Simulation summary

Crystal  Symmetry  System  Functional  Remark  Indium 3d core-electron binding energy minus its value at the same site in the defect-free lattice [eV]  In 3d binding energy minus its site-averaged value in the defect-free lattice [eV]  Initial-state In 3d binding-energy shift with respect to the corresponding site in the pristine crystal [eV]  Final-state term of the In 3d CLS (referenced to the equivalent site in the defect-free bulk) [eV]
indium gallium zinc oxide  P2/m, #10  W_In–O_i pair, Ga and Zn ordered in rows, charge +1, on the In site with 6 O at 2.17 to 2.23 Å, atom: In with 5 O at 2.08 to 2.28 Å, 2.1 Å from the defect  r2SCAN ΔSCF  such values missed their lab check, which had only other elements  0.66  0.69  0.77  -0.11